{"formula": "In-Zn-O in the amorphous phase (In:Zn at. ratio 1:2)", "case": "In atom (neighbours O at 2.00, 2.03, 2.08 and 2.19 Å; nearest metal Zn at 2.82 Å; 2.39 Å from the defect) at an O vacancy (charge +2; the missing O was bonded to 4 In; nearest metals In at 2.4 Å, In at 2.4 Å, In at 2.5 Å, In at 2.7 Å and Zn at 3.0 Å)", "xc": "HSE06 on r2SCAN geometries", "remark": "such values missed their lab check, which had only other elements; a learned potential made the glass; the structure isn't a minimum in HSE06", "C_Q (e²qQ/h) of ¹¹⁵In [MHz]": 372, "EFG tensor asymmetry": 0.46}
{"formula": "amorphous 5:1:3 indium-gallium-zinc oxide", "case": "In atom (bonded to 5 O; to 6 O without the defect; 2.68 Å from the defect) at an O vacancy (charge 0; the missing O was bonded to 2 In and 2 Zn; nearest metals Zn at 1.7 Å, Zn at 1.8 Å, In at 2.4 Å, In at 2.7 Å and Zn at 2.7 Å)", "xc": "LAK on r2SCAN geometries", "remark": "such values missed their lab check, which had only other elements; a learned potential made the glass; the sign means little, as η is near 1", "C_Q (e²qQ/h) of ¹¹⁵In [MHz]": -214}